Calculated properties

orthorhombic SrSnO3 (space group Imma) was studied in a calculation of effective masses (r²SCAN on HSE06's structure, without spin-orbit coupling), where its mh* along the lightest direction equals 1.39 m_0, its effective hole mass mh* along the direction of largest mass equals 2.90 m_0, its energy separation between the highest and second-highest valence bands at the VBM k-point equals 0.54 eV, its closest approach in energy of the next band to the lowest conduction band in the vicinity of the CBM equals 3.74 eV, its minimum VB1–VB2 splitting over states near the VBM equals 0.15 eV and its abs(Ec↑ − Ec↓) equals 0.00 eV.

tetragonal KMnTe2 (space group I-4m2) was studied in r²SCAN+rVV10, where its E_f equals -0.7 eV/atom.

Within r2SCAN, orthorhombic CaPt (space group Cmcm) is found to have an E_f of -0.9 eV/atom.

Within HSE06, orthorhombic Bi2Al4O9 (space group Pbam) is found to have a calculated E_gap of 4.1 eV.